Calculated properties

At the r2SCAN+U level, FeClF (P4_2/mmc) shows an E(VB) − E(VB−1) in the spin channel of the valence-band maximum of 0.00 eV. According to r²SCAN, Tl3CrNp2S6 (C2/m) has an E(VB) − E(VB−1) in the spin channel of the valence-band maximum of 0.13 eV. At the r2SCAN+U level, CoCuAs2O7 (P1) shows an E(VB) − E(VB−1) in the spin channel of the valence-band maximum of 0.06 eV. According to r2SCAN+rVV10, TcKRbBr6 (P-31c) has an E(VB) − E(VB−1) in the spin channel of the valence-band maximum of 0.00 eV.